DFT results

formula; symmetry; case; theory; remark; result
Y3Pd2; R-3; (10-11) surface; DFT (r2SCAN); on (10−11), next to Y; "energy barrier for CH4 dissociation from the molecularly adsorbed state (r²SCAN) 0.91 eV; r2SCAN CH4(g) dissociative chemisorption barrier 0.712 eV; energy of dissociatively adsorbed CH4 with adjacent fragments, using the r²SCAN functional -1.30 eV"
(100) HfZr3CN3 surface; Pm-3m, cubic; -; DFT (r2SCAN); on the Zr2CN side of (100), C next to Zr, H to C and Zr; "energy barrier for CH4 dissociation from the molecularly adsorbed state (r²SCAN) 1.12 eV; r2SCAN CH4(g) dissociative chemisorption barrier 1.006 eV; r2SCAN saddle-point energy for CH4 dissociation 1.01 eV"
Nb3Rh; Pm-3n; (100) surface; DFT (r2SCAN); on the Nb2Rh side of (100), next to Nb; "energy barrier for CH4 dissociation from the molecularly adsorbed state (r²SCAN) 0.34 eV; r2SCAN CH4(g) dissociative chemisorption barrier 0.085 eV; energy of dissociatively adsorbed CH4 with adjacent fragments, using the r²SCAN functional -0.96 eV; r2SCAN saddle-point energy for CH4 dissociation 0.09 eV"
(010) La3Ir2Ga3 surface; Cmcm, orthorhombic; -; DFT (r2SCAN); on (010), C next to La, H to Ir and La; "energy barrier for CH4 dissociation from the molecularly adsorbed state (r²SCAN) 0.88 eV; r2SCAN CH4(g) dissociative chemisorption barrier 0.733 eV; energy of dissociatively adsorbed CH4 with adjacent fragments, using the r²SCAN functional 0.12 eV; r2SCAN saddle-point energy for CH4 dissociation 0.73 eV"
PbGd2O2; I4/mmm; (103) surface; DFT (r2SCAN); on (103), C next to Gd, H to O; "energy barrier for CH4 dissociation from the molecularly adsorbed state (r²SCAN) 1.35 eV; r2SCAN CH4(g) dissociative chemisorption barrier 1.073 eV; r2SCAN saddle-point energy for CH4 dissociation 1.07 eV"
KPd4Sn2; I4/mcm; (110) surface; DFT (r2SCAN); on (110), next to Pd; "energy barrier for CH4 dissociation from the molecularly adsorbed state (r²SCAN) 1.02 eV; r2SCAN CH4(g) dissociative chemisorption barrier 0.911 eV; energy of dissociatively adsorbed CH4 with adjacent fragments, using the r²SCAN functional 0.42 eV; r2SCAN saddle-point energy for CH4 dissociation 0.91 eV"
(001) La4Pt3Ga surface; Pmm2, orthorhombic; -; DFT (r2SCAN); on the first side of (001), C next to La, H to La and Pt; "energy barrier for CH4 dissociation from the molecularly adsorbed state (r²SCAN) 0.91 eV; r2SCAN CH4(g) dissociative chemisorption barrier 0.757 eV; energy of dissociatively adsorbed CH4 with adjacent fragments, using the r²SCAN functional -0.04 eV; r2SCAN saddle-point energy for CH4 dissociation 0.76 eV"
(010) Y3Pd surface; Pnma, orthorhombic; -; DFT (r2SCAN); on (010), next to Y; "energy barrier for CH4 dissociation from the molecularly adsorbed state (r²SCAN) 0.69 eV; r2SCAN CH4(g) dissociative chemisorption barrier 0.533 eV; energy of dissociatively adsorbed CH4 with adjacent fragments, using the r²SCAN functional -1.39 eV; r2SCAN saddle-point energy for CH4 dissociation 0.53 eV"